Simulation summary

Crystal  Symmetry  Method  Result
ZrHfB4  P6/mmm, No. 191  DFT-r2SCAN  interband part of Im ε(ω) at a photon energy of 3 eV 14; interband part of Im ε(ω) at a photon energy of 5 eV 8.0
Y5PtGa2  I4/mcm  DFT-r2SCAN  unscreened Drude plasma energy 1.92 eV; minimum Drude plasma frequency over polarization directions 1.56 eV; lowest volume plasmon energy E_p 13.36 eV; negative of the ratio of the real to the imaginary part of the permittivity at 633 nm 0.37; solar absorptance of an opaque sample 44 %; luminous transmittance of a 10 nm thick film 36 %
ThPdBa2O6  Fm-3m, No. 225  DFT-r2SCAN  average QTAIM charge of Ba 1.59 e; average QTAIM charge of Pd 1.51 e; average QTAIM charge of Th 2.63 e; average QTAIM charge of O -1.22 e
Ni2SmP2  I4/mmm, No. 139  DFT-r2SCAN  L* 73; CIELAB a* 1; b* 2; CIE 1976 a,b chroma 2
YSc2Ir3  P4/mmm  DFT-r2SCAN  L* 78; CIELAB a* 4; b* 22; CIE 1976 a,b chroma 22
GaMn6YGe5  P-6m2, No. 187  DFT-r2SCAN  V_zz(Ga) -14.5 ×10²¹ V/m²; Ga quadrupolar asymmetry parameter η_Q 0.06; abs(C_Q) for Ga 59.8 MHz; highest zero-field quadrupole resonance frequency of the Ga nuclei 29.9 MHz
Sb4P6Se18  P2_1/c, No. 14  r2SCAN+rVV10  effective electron mass in the b direction 0.58 m_e; electron mass 9° off the a-axis 1.0 m_e; effective electron mass at 9° to the ab-plane normal 6.5 m_e
CrMn2Pd9  P4/mmm  DFT-r2SCAN  net magnetization 0.0 μ_B/atom